{"compound": "tetragonal ZnAuPS4", "space_group": "I-4", "system": "temperature: 300, doping: 19", "method": "scattering in proportion to the density of states in r²SCAN", "Seebeck coefficient at 300 K and an electron concentration of 10¹⁹ cm⁻³ (scattering rate proportional to the DOS) [uV/K]": -112, "Seebeck coefficient at 300 K and a hole concentration of 10¹⁹ cm⁻³ (scattering rate proportional to the DOS) [uV/K]": 334}
{"compound": "KLiS", "space_group": "P4/nmm", "system": "temperature: 300, doping: 19", "method": "scattering in proportion to the density of states in r²SCAN", "Seebeck coefficient at 300 K and an electron concentration of 10¹⁹ cm⁻³ (scattering rate proportional to the DOS) [uV/K]": -138, "Seebeck coefficient at 300 K and a hole concentration of 10¹⁹ cm⁻³ (scattering rate proportional to the DOS) [uV/K]": 429}
{"compound": "rhombohedral LaAlH6", "space_group": "R-3m", "system": "temperature: 300, doping: 19", "method": "scattering in proportion to the density of states in r²SCAN with spin-orbit coupling", "Seebeck coefficient at 300 K and an electron concentration of 10¹⁹ cm⁻³ (scattering rate proportional to the DOS) [uV/K]": -182, "Seebeck coefficient at 300 K and a hole concentration of 10¹⁹ cm⁻³ (scattering rate proportional to the DOS) [uV/K]": 363}